Computed values

orthorhombic Ta3Zr2La2NaS10 in Amm2, No. 38 was studied in r²SCAN, where its formation energy per atom equals -1.7 eV/atom.
ScNiB4 in I4/mmm was studied in r²SCAN, where its bulk elastic modulus equals 201 GPa.
Nb2CoAl3 in Pmna was studied in r²SCAN, where its magnetic moment equals 0.0 μB per atom.
Ga3F8 in Cc was studied in DD-r2SCANH with spin-orbit coupling, where its lowest direct band-to-band transition energy minus band gap in DD-r2SCANH equals 0.01 eV.
trigonal Au2CaCsAs2 in P-3m1, No. 164 was studied in r²SCAN, where its magnetic moment equals 0.0 μB per atom.
cubic InNd3B24 in Im-3m, No. 229 was studied in r²SCAN (remark: 4f moments left out), where its magnetic moment equals 0.0 μB per atom.
Within r2SCAN+rVV10, rhombohedral CdBe6H12 in R-3, No. 148 is found to have an E_compound − E_competing phases of 78 meV per atom.
Within HSE06, triclinic KBa7Sr7GdO32 in P1, No. 1 is found to have a calculated band gap Eg of 4.7 eV.